Formula	System	Theory	Remark	Isotropic component of the aluminum-27 hyperfine interaction [MHz]	²⁷Al dipolar hyperfine coupling b (A<sub>∥</sub> = a<sub>iso</sub> + 2b) [MHz]
AlN	vacant N site complexed with S replacing N, charge -1, spin 1/2, about C1 symmetry, nucleus: Al with 3 N at 1.93 to 1.95 Å, 2.91 Å from the atom with the most spin	DD-PBE0 on HSE06 geometries	the isotropic part lacks core polarization	189	14.5
α-Al<sub>2</sub>O<sub>3</sub>	Ca replacing Al complexed with C replacing Al, charge -1, spin 1/2, about C1 symmetry, nucleus: Al with 6 O at 1.80 to 2.10 Å, 3.16 Å from the atom with the most spin	HSE06	the isotropic part lacks core polarization	15.0	1.67